amorphous In-Zn-O with In:Zn = 1:2, O atom (neighbours Zn at 1.94 Å (which has 4 O), Zn at 1.95 Å (4 O), Zn at 1.96 Å (4 O), In at 2.12 Å (6 O)), pristine structure from quench run 1, 1 eV line broadening, absolute energy scale set by the measured peak of ZnO by LAK with a full core hole on r2SCAN geometries (remark: not checked against measurements; a learned potential made the glass) -> peak cross-section of the O K-edge absorption (1st of 3 peaks) 0.93 Mb, peak cross-section of the O K-edge absorption (2nd of 3 peaks) 0.85 Mb, peak cross-section of the O K-edge absorption (3rd of 3 peaks) 0.48 Mb
amorphous In-Zn-O with In:Zn = 5:1, O atom (neighbours Zn at 2.05 Å (which has 5 O), In at 2.12 Å (6 O), In at 2.20 Å (6 O), In at 2.28 Å (6 O)), pristine structure from quench run 1, 1 eV line broadening, absolute energy scale set by the measured peak of ZnO by r2SCAN with a full core hole (remark: not checked against measurements; a learned potential made the glass) -> peak cross-section of the O K-edge absorption (1st of 2 peaks) 0.92 Mb, peak cross-section of the O K-edge absorption (2nd of 2 peaks) 0.81 Mb
amorphous In-Ga-Zn-O (In:Ga:Zn = 2:3:1), O atom (of a hydroxyl; neighbours Zn at 1.97 Å (which has 4 O), In at 2.14 Å (5 O), In at 2.55 Å (6 O); H at 0.974 Å; 0.97 Å from the defect) at interstitial H (charge +1; as a hydroxyl; nearest metals Zn at 2.3 Å, Ga at 2.6 Å, In at 2.6 Å, In at 2.7 Å and Ga at 2.9 Å), convolved with a 1 eV broadening function, energies calibrated on the observed peak of ZnO by r2SCAN with half a core hole (remark: not checked against measurements; a learned potential made the glass) -> peak cross-section of the O K-edge absorption (1st of 3 peaks) 0.69 Mb, peak cross-section of the O K-edge absorption (2nd of 3 peaks) 1.29 Mb, peak cross-section of the O K-edge absorption (3rd of 3 peaks) 0.58 Mb
amorphous In-Ga-Zn-O (In:Ga:Zn = 3:2:1), O atom (neighbours In at 2.08 Å (which has 5 O), In at 2.12 Å (6 O), In at 2.15 Å (6 O), In at 2.18 Å (6 O)), pristine structure from quench run 8, 1 eV line broadening, absolute energy scale set by the measured peak of ZnO by r2SCAN with half a core hole (remark: not checked against measurements; a learned potential made the glass) -> peak cross-section of the O K-edge absorption (1st of 2 peaks) 0.93 Mb, peak cross-section of the O K-edge absorption (2nd of 2 peaks) 1.01 Mb
amorphous Ga-Zn oxide (Ga:Zn = 2:1), O atom (neighbours Ga at 1.80 Å (which has 4 O), Ga at 1.85 Å (4 O), Zn at 2.00 Å (4 O); 3.36 Å from the defect) at an O vacancy (charge +2; the missing O was bonded to 2 Ga and 1 Zn; nearest metals Zn at 2.6 Å, Ga at 2.9 Å, Ga at 3.0 Å, Ga at 3.1 Å and Ga at 3.2 Å), 1 eV broadening, energy scale calibrated to ZnO's measured peak by r2SCAN with a full core hole (remark: not checked against measurements; a learned potential made the glass) -> peak cross-section of the O K-edge absorption (1st of 2 peaks) 1.10 Mb, peak cross-section of the O K-edge absorption (2nd of 2 peaks) 0.72 Mb
amorphous InGaZnO4 of low density (5.53 g/cm³), O atom (neighbours Ga at 1.83 Å (which has 5 O), Zn at 1.90 Å (4 O), Zn at 1.91 Å (4 O)), defect-free, quenched sample 7, 1 eV broadening, energy scale calibrated to ZnO's measured peak by LAK with a full core hole on r2SCAN geometries (remark: not checked against measurements; a learned potential made the glass) -> peak cross-section of the O K-edge absorption (1st of 3 peaks) 1.01 Mb, peak cross-section of the O K-edge absorption (2nd of 3 peaks) 0.86 Mb, peak cross-section of the O K-edge absorption (3rd of 3 peaks) 0.59 Mb
amorphous Ga-Zn oxide (Ga:Zn = 1:2), O atom (of a hydroxyl; neighbours Ga at 2.04 Å (which has 5 O), Zn at 2.08 Å (4 O); H at 0.979 Å; 0.98 Å from the defect) at interstitial H (charge +1; as a hydroxyl; nearest metals Ga at 2.4 Å, Zn at 2.5 Å, Zn at 2.6 Å, Zn at 2.8 Å and Ga at 2.9 Å), 1 eV broadening, energy scale calibrated to ZnO's measured peak by r2SCAN with half a core hole (remark: not checked against measurements; a learned potential made the glass; includes a lasting rearrangement of the glass) -> peak cross-section of the O K-edge absorption (1st of 2 peaks) 0.73 Mb, peak cross-section of the O K-edge absorption (2nd of 2 peaks) 1.32 Mb
amorphous Ga-Zn-O with Ga:Zn = 1:1, O atom (neighbours Ga at 1.83 Å (which has 4 O), Ga at 1.93 Å (4 O), Ga at 1.97 Å (4 O); 2.11 Å from the defect) at an O vacancy (charge +2; the missing O was bonded to 2 Ga and 1 Zn; nearest metals Ga at 1.8 Å, Zn at 2.5 Å, Ga at 2.6 Å, Ga at 2.7 Å and Ga at 3.4 Å), convolved with a 1 eV broadening function, energies calibrated on the observed peak of ZnO by LAK with a full core hole on r2SCAN geometries (remark: not checked against measurements; a learned potential made the glass; includes a lasting rearrangement of the glass) -> peak cross-section of the O K-edge absorption (1st of 3 peaks) 1.15 Mb, peak cross-section of the O K-edge absorption (2nd of 3 peaks) 0.94 Mb, peak cross-section of the O K-edge absorption (3rd of 3 peaks) 0.39 Mb
amorphous In-Ga-O with In:Ga = 1:2, O atom (of a hydroxyl; neighbours Ga at 1.86 Å (which has 5 O), In at 2.28 Å (5 O); H at 0.973 Å; 0.97 Å from the defect) at interstitial H (charge +1; as a hydroxyl; nearest metals Ga at 2.5 Å, In at 2.9 Å, In at 2.9 Å, Ga at 3.0 Å and Ga at 3.2 Å), convolved with a 1 eV broadening function, energies calibrated on the observed peak of ZnO by r2SCAN with half a core hole (remark: not checked against measurements; a learned potential made the glass; the structure isn't a minimum in HSE06) -> peak cross-section of the O K-edge absorption (1st of 2 peaks) 1.03 Mb, peak cross-section of the O K-edge absorption (2nd of 2 peaks) 1.22 Mb
amorphous In-Ga-Zn-O (In:Ga:Zn = 1:3:6), O atom (neighbours Ga at 1.92 Å (which has 5 O), Zn at 1.97 Å (5 O), Zn at 1.98 Å (4 O), Zn at 2.08 Å (4 O)), pristine structure from quench run 5, 1 eV line broadening, absolute energy scale set by the measured peak of ZnO by r2SCAN with a full core hole (remark: not checked against measurements; a learned potential made the glass) -> peak cross-section of the O K-edge absorption (1st of 3 peaks) 1.10 Mb, peak cross-section of the O K-edge absorption (2nd of 3 peaks) 1.02 Mb, peak cross-section of the O K-edge absorption (3rd of 3 peaks) 0.74 Mb
amorphous In2O3, O atom (neighbours In at 2.09 Å (which has 5 O), In at 2.15 Å (5 O), In at 2.19 Å (5 O), In at 2.31 Å (6 O)), pristine structure from quench run 7, 1 eV line broadening, absolute energy scale set by the measured peak of ZnO by r2SCAN with a full core hole (remark: not checked against measurements; a learned potential made the glass) -> peak cross-section of the O K-edge absorption (1st of 2 peaks) 1.13 Mb, peak cross-section of the O K-edge absorption (2nd of 2 peaks) 0.84 Mb
amorphous In-Ga-Zn-O (In:Ga:Zn = 1:1:2), O atom (neighbours Zn at 1.92 Å (which has 4 O), Zn at 1.95 Å (4 O), In at 2.02 Å (5 O)), pristine structure from quench run 5, 1 eV line broadening, absolute energy scale set by the measured peak of ZnO by LAK with a full core hole on r2SCAN geometries (remark: not checked against measurements; a learned potential made the glass) -> peak cross-section of the O K-edge absorption (1st of 4 peaks) 0.66 Mb, peak cross-section of the O K-edge absorption (2nd of 4 peaks) 0.65 Mb, peak cross-section of the O K-edge absorption (3rd of 4 peaks) 0.72 Mb, peak cross-section of the O K-edge absorption (4th of 4 peaks) 0.45 Mb
amorphous Ga-Zn-O with Ga:Zn = 5:1, O atom (neighbours Ga at 1.82 Å (which has 4 O), Ga at 1.87 Å (4 O), Zn at 2.26 Å (5 O)), defect-free quenched model 4 in its rearranged, lower-energy state, convolved with a 1 eV broadening function, energy axis calibrated on the observed ZnO peak by LAK with a full core hole on r2SCAN geometries (remark: not checked against measurements; a learned potential made the glass) -> peak cross-section of the O K-edge absorption (1st of 2 peaks) 1.24 Mb, peak cross-section of the O K-edge absorption (2nd of 2 peaks) 0.40 Mb
amorphous In-Zn oxide (In:Zn = 2:1), O atom (neighbours Zn at 1.99 Å (which has 4 O), In at 2.03 Å (5 O), In at 2.09 Å (6 O), In at 2.23 Å (6 O)), defect-free, quenched sample 6, 1 eV broadening, energy scale calibrated to ZnO's measured peak by r2SCAN with a full core hole (remark: not checked against measurements; a learned potential made the glass) -> peak cross-section of the O K-edge absorption (1st of 3 peaks) 0.87 Mb, peak cross-section of the O K-edge absorption (2nd of 3 peaks) 0.94 Mb, peak cross-section of the O K-edge absorption (3rd of 3 peaks) 0.72 Mb
amorphous Ga-Zn-O with Ga:Zn = 1:5, O atom (neighbours Zn at 1.88 Å (which has 3 O), Ga at 1.94 Å (4 O), Zn at 2.13 Å (5 O), Zn at 2.15 Å (4 O); 2.12 Å from the defect) at an O vacancy (charge +2; the missing O was bonded to 4 Zn; nearest metals Zn at 1.9 Å, Zn at 2.0 Å, Zn at 2.3 Å, Zn at 2.4 Å and Ga at 2.9 Å), convolved with a 1 eV broadening function, energies calibrated on the observed peak of ZnO by r2SCAN with a full core hole (remark: not checked against measurements; a learned potential made the glass) -> peak cross-section of the O K-edge absorption (1st of 2 peaks) 1.05 Mb, peak cross-section of the O K-edge absorption (2nd of 2 peaks) 0.54 Mb
amorphous In-Ga-O with In:Ga = 1:5, mean spectrum of 8 random O atoms, pristine structure from quench run 6, 1 eV line broadening, absolute energy scale set by the measured peak of ZnO by r2SCAN with a full core hole (remark: not checked against measurements; a learned potential made the glass) -> peak cross-section of the O K-edge absorption (the only peak) 1.12 Mb
amorphous In-Ga-Zn oxide (In:Ga:Zn = 2:1:3), O atom (neighbours Zn at 1.92 Å (which has 4 O), In at 2.04 Å (5 O), In at 2.06 Å (6 O)), defect-free, quenched sample 1, 1 eV broadening, energy scale calibrated to ZnO's measured peak by LAK with a full core hole on r2SCAN geometries (remark: not checked against measurements; a learned potential made the glass) -> peak cross-section of the O K-edge absorption (1st of 3 peaks) 0.66 Mb, peak cross-section of the O K-edge absorption (2nd of 3 peaks) 0.66 Mb, peak cross-section of the O K-edge absorption (3rd of 3 peaks) 0.91 Mb